Calculated properties

According to BEEF-vdW, CaGeHNi [P4/nmm, no. 129] has a formation enthalpy of -0.51 eV/atom. At the rVV10 level, NOTe2 [P-1, no. 2] shows a formation enthalpy of 0.11 eV/atom.